Calculated properties

Task: estimate the DFT-r2SCAN result for La6Ir3Sn (P21/m).
Answer: density of states at the Fermi energy including spin-orbit interaction 0.67 per eV per atom

Q: What does r2SCAN+rVV10 give for hexagonal La<sub>3</sub>RuBi (P6<sub>3</sub>/mmc, #194)?
A: The density of states at the Fermi energy including spin-orbit interaction is 0.86 per eV per atom.